Simulation summary

crystal	method	result
Au3Ag/Au(111), 150 °C, 100 Pa	RPBE	lowest energy of exchange with the subsurface layer -0.10 eV; ΔE‡(O + H) 0.76 eV; Ea(OH + H) 0.33 eV
Pt/Ru(0001) under −2% strain at 250 °C and 10000 Pa	RPBE	lowest energy of exchange with the subsurface layer 1.01 eV; ΔE‡(O + H) 0.70 eV; Ea(OH + H) 0.29 eV
Pd3Pt on the Ir(111) substrate at a temperature of 25 °C and a pressure of 1 Pa	RPBE	lowest energy of exchange with the subsurface layer 0.74 eV; ΔE‡(O + H) 1.11 eV; Ea(OH + H) 0.64 eV
+1.5% strained Cu(111) at 100 Pa and 400 °C	our DFT code (PBE)	lowest energy of exchange with the subsurface layer 0.00 eV; ΔE‡(O + H) 1.14 eV; common logarithm of the cleaning duration in seconds -2.35
Pd(111) with a surface layer of Pd3Au (T = 250 °C, strain = +0.5%)	RPBE	lowest energy of exchange with the subsurface layer 0.34 eV; ΔE for CO adsorption -1.61 eV
Ru(0001) with a surface layer of Pt3Au (T = 120 °C, strain = +1.5%)	RPBE	lowest energy of exchange with the subsurface layer 1.09 eV
Pt/Ir/Ru(0001) under −0.6% strain at 125 °C and 1 Pa	VASP (RPBE)	lowest energy of exchange with the subsurface layer 0.60 eV; Ea(OH + H) 0.52 eV; common logarithm of the cleaning duration in seconds 2.11
Pt/Ir(111), 40 °C, 10000 Pa	RPBE	lowest energy of exchange with the subsurface layer 0.62 eV; ΔE‡(O + H) 0.84 eV; Ea(OH + H) 0.28 eV
Os/Ru(0001) at 85 °C and 100 Pa	RPBE	lowest energy of exchange with the subsurface layer -0.13 eV; ΔE‡(O + H) 1.65 eV; Ea(OH + H) 0.75 eV
Cu/Ni(111) at +1.5% strain, 160 °C, 100 Pa	VASP (RPBE)	lowest energy of exchange with the subsurface layer 0.24 eV; ΔE‡(O + H) 1.07 eV; Ea(OH + H) 0.79 eV; common logarithm of the cleaning duration in seconds 2.13
(0001) surface of osmium at 100 Pa and 400 °C	RPBE	lowest energy of exchange with the subsurface layer 0.00 eV; ΔE‡(O + H) 1.67 eV; Ea(OH + H) 0.80 eV
Pt3Sn on the Pt(111) substrate at a temperature of 150 °C and a pressure of 100 Pa	our DFT code (PBE)	lowest energy of exchange with the subsurface layer 0.40 eV; ΔE‡(O + H) 0.93 eV; Ea(OH + H) 0.31 eV; common logarithm of the cleaning duration in seconds -2.42